Formula, Space group, Method, Result
Pb2ScTaO6, R3, r2SCAN+rVV10, formation energy -2.7 eV/atom
TlCu2PtO4, I4/mmm, r2SCAN+rVV10, volume 13 Å³/atom
Ti2FeNi, P4/mmm, r²SCAN, volume 13 Å³/atom
trigonal Rb2Fe3Si2O9, P-3m1, r²SCAN, formation energy -2.2 eV/atom